GGA-PBE gives orthorhombic Zr₃C₂N in Immm, orthorhombic an average distance d_avg from C to the 6 nearest atoms of 2.335 angstrom.